DFT results

optPBE-vdW gives CaGa (No. 62) a volume per atom of 26.5 A^3/atom. DFT-PBEsol predicts that Cu2SiSeS2 (Cc) has a lowest zone-centre optic mode frequency (negative when imaginary) of 62.59 cm-1. DFT (LDA) predicts that Sn3GeSe4 (R3m) (-0.5% uniaxial strain along [0001]) has a strain-induced change in total energy of 0.068 meV atom⁻¹ and a tension-positive uniaxial stress of -0.166 GPa. DFT-r2SCAN gives MgOs2Ta (No. 123) a reflectance (589 nm) of 44.21 %, a refractive index n (λ = 589 nm) of 4.281, a k at 589 nm of 1.675, a refractive index n (λ = 193 nm) of 1.737 and a k at 193 nm of 3.016. DFT-HSE06 predicts that AlGa4P5 (No. 119) has a threshold energy for strong absorption (10 per micrometer) of 3.501 eV, a reflectance (589 nm) of 26.72 %, a refractive index n (λ = 589 nm) of 3.140, a k at 589 nm of 0.000 and a k at 193 nm of 2.939. DFT-HSE06 predicts that cobalt digermanide (No. 136) has a calculated Eg of 0.00 eV. Measurements on CoGe2 (phase not stated) find a band gap of 0 eV (metallic, no gap). PET-OMAD-S (machine-learned potential) predicts that Ni2Si3Ti (No. 160) has a volume per atom of 13.6 A^3/atom. r2SCAN+D3(BJ) predicts that C4Cl3CoO4Si (R3) has a volume per atom of 18.8 A^3/atom. PET-OMAD-S (machine-learned potential) gives S3SeY4 (No. 65) a formation energy from the elements of -2.08 eV/atom. LAK gives Al2B6Sc (No. 191) an average DOS within approximately ±0.2 eV of the Fermi level of 0.168 states/eV per atom. DFT-HSE06 gives normal spinel magnesium aluminum oxide (ε_[111] = +0.75%, uniaxial) a calculated Eg of 7.13 eV. DFT-r2SCAN predicts that CoFeTiV (No. 216) (-1.6% isotropic strain within the (001) plane) has an average DOS within approximately ±0.2 eV of the Fermi level of 0.775 states/eV per atom, an average Fermi velocity of 2.632 10⁵ m/s, a spin polarization near the Fermi level of 63.88 %, a maximum site-projected spin moment of 1.416 μ_B, a strain-induced change in total energy of 6.575 meV atom⁻¹ and an avg. in-plane stress (+ = tension) of -4.975 GPa. DFT-r2SCAN gives rhombohedral cesium lead trifluoride a direction-averaged hole mass mh (harmonic mean) of 0.638 m0. DFT-PBEsol gives Fe5PdPt4 (No. 47) a longest center-to-vertex distance in the Fe coordination polyhedron of 2.705 Å. rev-vdW-DF2 gives AgO2Sb (No. 28) a direction-averaged hole mass mh (harmonic mean) of 1.682 m0 and an optical transition energy (median) of 4.706 eV. DFT-r2SCAN gives NbNi4Ta (No. 164) a mass per unit volume of 11.13 g/cm^3, a mean NN distance of 2.485 Å, an a of 4.756 Å, a length of lattice vector c of 7.745 Å and a mean distance between the nickel site and the 6 closest atoms of 2.380 Å.